Hf$_3$N$_4$ (R-3m), (10-11) slab, 14.6 Å thick layer
functional: SevenNet-0 (machine-learned potential)
surface energy per unit area: 0.86 J m-2

GaNiFe$_2$ (I4/mmm), (100) slab, 5.2 Å thick layer
functional: DFT-LDA
WF: 4.50 eV

Pd$_2$BaGeAs (I4/mmm)
functional: PET-OMAD-S (machine-learned potential)
G$_H$: 34.66 GPa
Hill Young's modulus E$_H$: 91.92 GPa
elastic stiffness coefficient c$_{11}$: 129.1 GPa
elastic stiffness coefficient c$_{12}$: 59.10 GPa
elastic stiffness coefficient c$_{13}$: 73.09 GPa
elastic stiffness coefficient c$_{33}$: 124.4 GPa

Nb$_2$TaV$_3$C$_6$ (P-1), W substitutional on Nb, substitution level 1/4
functional: HSE06 hybrid DFT
remark: doubtful: it includes the strain energy of another functional's geometry
substitution energy: 1.61 eV

NiMg (P6$_3$/mmc)
functional: HSE06 hybrid DFT
calculated electronic band gap: 0.00 eV

Ta$_3$Ge$_2$ (P4/mbm), (100) slab, 10.2 Å thick layer
functional: HSE03
calculated electronic band gap: 0.00 eV

Ba2HgSbBi (Cmc21), (100) surface, 9.8 Å film
functional: HISS
electron affinity: 2.68 eV

6H-ZnS (P63mc)
functional: HSE06 hybrid DFT
calculated largest eigenvalue gap in the neighborhood of the Fermi level: 3.313 eV
calculated ε(lowest unoccupied) − ε(highest occupied): 3.313 eV
observed: band gap = 3.84 eV (6H)

GaVO$_3$ (P6$_3$/mmc)
functional: r2SCAN meta-GGA
remark: doubtful
calculated electronic band gap: 0.54 eV

cinnabar-type HgSe, Bi substitutional on Se, substitution level 1/12
functional: r2SCAN+D3(BJ)
substitution energy: 1.33 eV

Te$_4$O$_9$ (R-3), Se substitutional on O (site 2 of 3), substitution level 1/18
functional: HSE06+D3(BJ)
calculated largest eigenvalue gap in the neighborhood of the Fermi level: 2.693 eV
calculated ε(lowest unoccupied) − ε(highest occupied): 2.693 eV

Al$_6$GaP$_3$As$_4$ (C2/m), Mg substitutional on Al (next to 5 As and 1 P), substitution level 1/18
functional: HISS
density of states within about 0.4 eV of the Fermi energy: 0.277 states/eV per atom

Zn$_5$CdSeTe$_5$ (P3m1), neutral O at an interstitial site, 48-atom cell, μ$_i$ = μ$_i$(pure element)
functional: DFT (PBEsol)
E$_{form}$: -0.42 eV

Co$_4$NbZr (F-43m), neutral Nb monovacancy, 24-atom supercell
functional: DFT (PBEsol)
density of states within about 0.4 eV of the Fermi energy: 1.387 states/eV per atom
spin polarisation near the Fermi level: -5.60 %
total magnetization of the cell: 2.235 μ_B
largest on-site spin moment: 0.353 μ_B

Ga$_3$Co$_3$Ge (R-3m), neutral Ge monovacancy, 28-atom cell, μ$_i$ = μ$_i$(pure element)
functional: r2SCAN+rVV10
remark: doubtful: it includes the strain energy of another functional's geometry
E$_{form}$: 1.44 eV

Al$_3$GaN$_2$P$_2$ (P3m1), (11-20) slab, 7.0 Å thick layer
functional: HSE06 hybrid DFT
ionization energy: 5.79 eV

Ir$_4$Zr$_3$ (R-3), Pd substitutional on Ir (14-fold site), substitution level 1/16
functional: r2SCAN+rVV10
density of states within about 0.4 eV of the Fermi energy: 0.550 states/eV per atom

AlAg$_2$Mn$_2$S$_6$ (C2/m), (110) slab, 9.7 Å thick layer
functional: DFT-LDA
density of states within about 0.2 eV of the Fermi energy: 0.493 states/eV per atom
spin polarisation near the Fermi level: -16.73 %
largest on-site spin moment: 2.872 μ_B

Cu$_2$PSe$_4$ (I-42m), (101) slab, 14.5 Å thick layer
functional: r2SCAN+SOC
density of states within about 0.2 eV of the Fermi energy: 0.824 states/eV per atom

NbF$_4$ (I4/mmm), nanosheet, 3-layer
functional: optPBE-vdW
remark: doubtful: the average over energy may be far from the value at the Fermi level itself, and can even change the other way
density of states within about 0.2 eV of the Fermi energy: 0.573 states/eV per atom

Ni$_3$Ir$_2$CoGeSi$_5$ (Pmm2)
functional: DFT (PBEsol)
enthalpy of formation: -0.48 eV/atom

theta-Al2Cu (I4/mcm), Ta substituting for Cu, 12.5% Ta
functional: HSE06 hybrid DFT
density of states within about 0.4 eV of the Fermi energy: 0.309 states/eV per atom

Pb$_3$Mg$_2$S$_3$Se$_2$ (R-3m)
functional: HSE06 hybrid DFT
calculated electronic band gap: 1.04 eV

Al (I4/mmm), V substituting for Al, 1 in 36
functional: r2SCAN-L
remark: doubtful: it includes the strain energy of another functional's geometry
substitution energy: -0.63 eV

γ-Si3N4 (Fd-3m), Nb substituting for Si (6-fold site), 16.7% Nb
functional: r2SCAN meta-GGA
a-axis lattice constant: 7.973 Å
mean dopant–neighbour distance over the 6 closest atoms: 2.054 Å
relative change in mean atomic volume: 9.714 %

Co$_5$MoWNb (Amm2), neutral Nb monovacancy, 32-atom cell, μ$_i$ = μ$_i$(pure element)
functional: DFT (PBEsol)
E$_{form}$: 3.02 eV

HgCd$_3$SSe$_3$ (Amm2)
functional: MACE-MPA-0 (machine-learned potential)
average volume per atom: 29.5 Å^3/atom

YGa5Al (P4/mmm)
functional: DFT (PBEsol)
bulk elastic modulus: 69 GPa

HgZnSeTe (P3m1), neutral Te interstitial, 32-atom cell, from the pure elements
functional: r2SCAN+SOC
E$_{form}$: 3.27 eV

MgNi3F8 (R-3m), sheet, 2 layers
functional: r2SCAN+rVV10
largest on-site spin moment: 1.750 μ_B

ZnSnSbBi (R3m), (11-20) surface, 4.5 Å film
functional: DFT-LDA
remark: doubtful: it includes the strain energy of another functional's geometry
surface energy per unit area: 0.45 J m-2

FeMnSi (P3m1)
functional: DFT (PBEsol)
remark: not the ground state; doubtful: the moment doesn't fit the electron count, so bands are partly filled on this k-mesh
largest on-site spin moment: 2.148 μ_B